We ran DFT-HSE06 on 2H-tungsten diselenide and found that its theoretical electronic band gap is 1.3 eV. As measured, it has a band gap of 1.2 eV (2H, bulk, indirect).